Compound; Space group; Method; Remark; Result
tetragonal CuAuZnGeS4; #82; OFR2; -; mean electron mass 0.08 m_e
tetragonal Zr2TaSi2; #127; vdW-DF-cx; -; volume 17.4 Å³/atom
tetragonal NaFeI4; #82; rev-vdW-DF2; not the ground state; net moment 0.83 μB/atom
monoclinic TaTiHf2Nb2Si4; #10; HSE03; -; volume 16.3 Å³/atom